First-principles data

compound; symmetry; case; method; remark; result
strontium hafnate; Imma, no. 74; uniaxially strained by -0.5% along [100]; PET-MAD-S 1.6 (machine-learned potential); -; "energy relative to the unstrained cell 0.267 meV/atom; uniaxial stress, positive in tension -1.240 GPa"
B20 RhSn; -; uniaxially strained by +1% along [110]; r2SCAN; -; "energy relative to the unstrained cell 0.820 meV/atom; uniaxial stress, positive in tension 1.612 GPa"
Cd3S2Se; C2/m; -2.4% biaxial strain in the (001) plane; PET-MAD-S 1.6 (machine-learned potential); -; "energy relative to the unstrained cell 10.17 meV/atom; mean in-plane stress, positive in tension -3.257 GPa"
MoS4W; -; isolated sheet, in-plane εxx = εyy = -1%; GFN1-xTB (tight binding); -; "energy relative to the unstrained cell 2.362 meV/atom; mean in-plane stress, positive in tension -1.281 N/m"
Al2InN3; P-3m1, no. 164; biaxial ε∥ = -2%, (0001) plane; PET-OMat-S (machine-learned potential); -; "energy relative to the unstrained cell 12.95 meV/atom; mean in-plane stress, positive in tension -10.87 GPa"
BBa3O3P; P63/mmc, no. 194; ε_biax = +2% in the (0001) plane, all other strains zero; r2SCAN; -; "energy relative to the unstrained cell 8.151 meV/atom; mean in-plane stress, positive in tension 2.774 GPa"
monoclinic zirconium dioxide; -; ε_biax = -1.5% in the (010) plane, all other strains zero; PET-OMat-S (machine-learned potential); -; "energy relative to the unstrained cell 5.990 meV/atom; mean in-plane stress, positive in tension -4.935 GPa"
MoW; Cmme, no. 67; ε_biax = +3% in the (100) plane, all other strains zero; PBEsol; doubtful; energy relative to the unstrained cell 55.70 meV/atom